According to r²SCAN with HSE06 band edges, interstitial F in ZrF4 [P21/c] has a unpaired electrons (charge +1) of 0.00, a unpaired electrons (charge 0) of 1 and a unpaired electrons (charge -1) of 0.00. At the r2SCAN meta-GGA level, the (110) surface of VP4 [C2/c] (ending in half a plane of P over P, from the bulk band edges) shows an electron affinity of 4.8 eV. At the r2SCAN meta-GGA level, Cu2NiMn3O8 [R-3m, no. 166] shows a magnetisation of 0.58 T. In experiments on CuNi0.5Mn1.5O4 (alloy, spinel), the saturation moment per atom is 0.45 μB (4.2 K). According to r²SCAN with HSE06 band edges, a vacant P site (Va(P)) in Mg3P2 [Ia-3, no. 206] (Wyckoff position 8a (0, 0, 0)) has an emission width at 300 K (electron capture at charge +2) of 0.40 eV. At the r²SCAN+rVV10 with HSE06 band edges level, a vacant Se site (Va(Se)) in ordered CuAlTe1.5Se0.5 [C2, no. 5] shows an emission width at 300 K (hole capture at charge -1) of 0.20 eV. At the r²SCAN+rVV10 level, the (0001) surface of TiS2 [P63/mmc] (ending in S over Ti) shows a cleavage energy of 14.5 meV/Å² and a tensile surface stress averaged over directions of 0.0 N/m. According to HSE06 hybrid DFT, Zr vacancy in reidite (ZrSiO4) [I41/a] has a transition level above valence band (-2/-4) of 1.94 eV and a transition level below conduction band (-2/-4) of 4.04 eV. According to r²SCAN with HSE06 band edges, a Na self-interstitial (Na(i)) in CsNa8B21O36 [I-4, no. 82] (at the allowed chemical potentials that minimize its formation energy) (remark: further charges may be stable) has a formation energy with Fermi level in mid gap of -0.39 eV.